Compound & Symmetry & Theory & Result \\
\hline
orthorhombic ClF$_{3}$ (chlorine trifluoride) & #62 & r2SCAN+rVV10 & effective mass of holes in the a direction 3.5 m0; effective hole mass along the crystallographic c axis 8.2 m0; hole mass along the b-axis 10 m0 \\
CeFe2Br8 & C2/m & r2SCAN+U+rVV10 & hole effective mass at 25° from the c axis 10 m0; hole mass along the b-axis 31 m0; hole effective mass along [101] 44 m0 \\
rhombohedral TlAgB$_{2}$Cl$_{8}$ & #148 & r2SCAN+rVV10 & hole effective mass m$_{h}$* in the (001) plane 3.4 m0; effective hole mass along the crystallographic c axis 19 m0 \\
monoclinic KN$_{2}$SO$_{2}$F$_{5}$ & #11 & r2SCAN+rVV10 & effective mass of holes in the a direction 8.0 m0; hole mass along the b-axis 14 m0 \\